Computed values

With MACE-MPA-0 (machine-learned potential), we obtain for Co₅Al₂Ga₄ [No. 44] a heat of formation of -0.38 eV atom⁻¹. Calculations on the (11-20) surface of HgP2 [P63/mmc] (6.6 Å film) with DFT (PBEsol) yield a surface energy of 0.61 J/m2. With DFT (r2SCAN), we obtain for Cl substituting for N in AlN [Fm-3m] (6.25% Cl) (remark: doubtful: the moment doesn't fit the electron count, so bands are partly filled on this k-mesh) a net spin magnetization integrated over the cell of 1.188 Bohr magnetons and a maximum spin magnetic moment on a single atom of 0.170 Bohr magnetons. With hybrid DFT (HSE06), we obtain for the (110) surface of FeIr2Rh [Pmm2] (4.3 Å film) (remark: not the ground state; doubtful: it includes the strain energy of another functional's geometry) a surface energy of 2.22 J/m2.